Simulation summary

r2SCAN meta-GGA gives indium-site tin (next to 3 As and 1 P) in In4Ga3P3As4 in Cm, monoclinic (1-in-12 replacement) (remark: doubtful) an energy of substitution of 1.0 eV.